We ran AMSET without the carriers' screening of phonons (r2SCAN's bands fitted to HSE06's, with spin-orbit coupling) on In4S3 (Pnma) (temperature: 900, bands: hse06, carriers: holes, doping: 19) and found that its μ_h (AMSET, 900 K) is 1 cm²/(V s), its AMSET hole mobility along the second-best axis at 900 K is 1 cm²/(V s), its ratio of POP to total scattering rate for holes in the pristine crystal at T = 900 K is 92 %, its 1/τ_POP (holes, pure crystal, 900 K) is 1086.6 per ps, its μ_h (p = 10¹⁹ cm⁻³, 900 K, AMSET) is 1 cm²/(V s) and its σ (p = 10¹⁹ cm⁻³, 900 K, AMSET) is 1 S/cm.
We ran Meep, on r2SCAN on Pr5W10Si10C3 (Cmmm) and found that its polarization contrast ratio of the wire grid at a wavelength of 365 nm is 38.4 dB and its transmittance of the wire-grid polarizer at 365 nm is 63 %.
When Cs2Au3Zn3 (R-3m) is calculated with r2SCAN, the total magnetic moment per atom is 0.00 μB per atom.
When Y3MgO (Pm-3m) is calculated with r2SCAN, the product λ⟨ω²⟩ of EPC constant and mean square phonon frequency in r2SCAN, with any SOC correction is 125 meV² and the ω_ln is 19.3 meV.
We ran r2SCAN on metaboric acid (HBO2) (P1) (remark: without LO-TO splitting) and found that its highest phonon wavenumber at q = 0 (without LO–TO splitting) is 3389 cm^-1.
When BiMgZnAlTe2 (P3m1) is calculated with r2SCAN+rVV10, the volume per atom is 31.1 Å³ per atom.
When tetragonal tungsten disilicide is calculated with r2SCAN's bands fitted to HSE06's (with spin-orbit coupling), the E_g used (HSE06+SOC, < 0 for band overlap) is -1.37 eV.
We ran r2SCAN+rVV10 on ordered Sn0.375Ge0.5Si0.125 (Pmn21) (remark: without scattering by electrons) and found that its κ_lat along the a axis at 300 K from the phonon Boltzmann equation in r2SCAN is 22.83 W m⁻¹ K⁻¹, its κ_L along b at 300 K (r2SCAN, phonon BTE) is 20.91 W m⁻¹ K⁻¹, its c-axis κ_lat at 300 K from first-principles Boltzmann transport (r²SCAN) is 19.83 W m⁻¹ K⁻¹, its isotopically pure average lattice thermal conductivity at 300 K (r2SCAN, BTE) is 22.63 W m⁻¹ K⁻¹ and its highest principal lattice thermal conductivity (LTC) at 300 K from an r2SCAN phonon BTE calculation is 22.83 W m⁻¹ K⁻¹.